Computed values

## silver gold iodide (AgAuI₂) [C2/m, monoclinic]
PBEsol results
formation energy from the elements: -0.19 eV atom⁻¹

## CsRbLi₄BiSb [Pmm2, orthorhombic]
AM05 results
formation energy from the elements: -0.50 eV atom⁻¹

## LaPdGa [C2/m]
LDA results
remark: doubtful: it includes the strain energy of another functional's geometry
formation energy from the elements: -0.78 eV atom⁻¹

## manganese zinc cobalt nitride (MnZn₆CoN₂) [I4/mmm, tetragonal]
PBEsol results
remark: doubtful
formation energy from the elements: 0.20 eV atom⁻¹

## lithium indium antimonide (LiInSb) [P3̄m1, trigonal]
PBEsol results
formation energy from the elements: -0.30 eV atom⁻¹

## calcium rhodium gallium germanide (CaRh₃GaGe) [P6̄m2, hexagonal]
PBEsol results
formation energy from the elements: -0.69 eV atom⁻¹

## Al₄P₃As [R3̄m, rhombohedral]
r2SCAN results
formation energy from the elements: -0.35 eV atom⁻¹

## Na₃SbSe₄ [I4̄2m, tetragonal]
WC results
remark: doubtful: it includes the strain energy of another functional's geometry
formation energy from the elements: -0.63 eV atom⁻¹